DFT results

* bare W(110) surface, band of the symmetric W-C stretch of C bonded to O, Ru and three W (mixed with the Ru-C stretch of C bonded to O, Ru and three W; one mode per cell) at the reacting site after the step Ru(dmbd)(CO)3 → Ru(dmbd)(CO)2* + CO* (dmbd = 2,3-dimethylbutadiene), 1.1 nm² surface cell: PBEsol (remark: not checked against measurements; the product may have lower forms) per-cell infrared absorption intensity for light polarized normal to the surface 7.3 km/mol
* bare Ru(0001) surface, band of the C-H stretch of CH3 bonded to Ru and Si (the 2nd highest in wavenumber of 3 such; one mode per cell) at the reacting site before the step Cl* + SiMe3* → SiMe3Cl (earlier: SiMe3Cl dissociates at its bond to Cl), 1.0 nm² surface cell: PBEsol (remark: not checked against measurements) per-cell infrared absorption intensity for light polarized normal to the surface 0.3 km/mol